DFT results

When Nb₂Rh₂In (I4/mmm) is calculated with HISS (remark: doubtful: it relaxed to a cell whose proportions differ from the given one's by over 8%), the density of states within about 0.4 eV of the Fermi level is 0.396 states/eV per atom.